{"formula": "In0.5Al0.0625Ga0.4375As0.625P0.375/ZnSe on Ge(110)", "xc": "HSE06 + SOC", "remark": "this method failed a lab check: barrier for electrons", "electron barrier from the first layer into the second [eV]": 0.130}
{"formula": "Fm-3m Au(111) on Pm-3m ZrIr3(111)", "xc": "r²SCAN+rVV10", "work of separation [J/m²]": 3.32, "shortest distance across [Å]": 2.84, "contact potential [eV]": 0.629}
{"formula": "defect chalcopyrite ZnIn₂Se₄ (100)/tetragonal InGaAs₂ (001) [zincblende (100)] heterojunction", "xc": "r²SCAN+rVV10 with HSE06 band edges", "valence offset (film less substrate) [eV]": -1.02, "conduction offset (film less substrate) [eV]": 0.234}
{"formula": "Ti₃W/a-ZrO₂ interface", "xc": "r²SCAN with HSE06 band edges", "remark": "a learned potential made the glass; doubtful", "hole barrier [eV]": 4.13}
{"formula": "Ni(111) on Sr-ended SrSnO3(010) (orthorhombic perovskite structure)", "xc": "r²SCAN+rVV10 with HSE06 band edges", "electron barrier [eV]": 0.500}
{"formula": "hexagonal Ti₂InN (0001) contact on hexagonal SrIn₂P₂ (0001), coincidence cell 2", "xc": "r²SCAN+rVV10 with HSE06 band edges", "remark": "this method failed a lab check: a barrier's change between two metals on one substrate", "electron barrier [eV]": 0.597, "hole barrier [eV]": 0.406}
{"formula": "P4mm PbTiO3(100) on F-43m InSb(110)", "xc": "r²SCAN+rVV10", "work of separation [J/m²]": 0.360, "shortest distance across [Å]": 2.16, "interface dipole [eV]": -0.0656}
{"formula": "Pm-3m Ca3SnO(110) on Imma Ca3GeO(121)", "xc": "r²SCAN+rVV10", "work of separation [J/m²]": 2.10, "shortest distance across [Å]": 2.35, "interface dipole [eV]": 0.130}
{"formula": "monoclinic Al₂O₃ (100)/cubic ZnS (110) heterojunction", "xc": "r²SCAN+rVV10 with HSE06 band edges", "valence offset (film less substrate) [eV]": -1.16, "conduction offset (film less substrate) [eV]": 2.08}
{"formula": "Fm-3m NdSe(100) on P21/c Pb2O3(10-1)", "xc": "r²SCAN+rVV10 with HSE06 band edges", "remark": "this method failed a lab check: a barrier's change between two metals on one substrate; 4f levels left out", "electron barrier [eV]": 0.122, "hole barrier [eV]": 1.87}
{"formula": "Rh(111) on LaScO3(010) (orthorhombic perovskite structure)", "xc": "r²SCAN+rVV10 with HSE06 band edges", "electron barrier [eV]": 3.49}
{"formula": "tetragonal PbClF (001)/hexagonal MoSe₂ (0001) heterojunction", "xc": "r²SCAN+rVV10 with HSE06 band edges", "valence offset (film less substrate) [eV]": -2.76, "conduction offset (film less substrate) [eV]": 0.123}